First-principles data

Cs4AuCl3 (P4/mmm), (214) face, slab: large / the study of adsorption in HSE06 (starting from r2SCAN+rVV10's structures) / energy of adsorption of CO from the Heyd–Scuseria–Ernzerhof (HSE06) functional: -0.09 eV
chalcopyrite CuBSe2, (102) face / the study of adsorption in HSE06 (starting from r2SCAN's structures) / energy of adsorption of CO from the Heyd–Scuseria–Ernzerhof (HSE06) functional: -0.67 eV
Sn(SCN)F (Pnma), (001) face / the study of adsorption in HSE06 (starting from r2SCAN+rVV10's structures) / energy of adsorption of CO from the Heyd–Scuseria–Ernzerhof (HSE06) functional: -0.02 eV
InGa2Te3 (C2/m), (20-1) surface / the study of adsorption in HSE06 (starting from r2SCAN's structures) / energy of adsorption of CO from the Heyd–Scuseria–Ernzerhof (HSE06) functional: 0.00 eV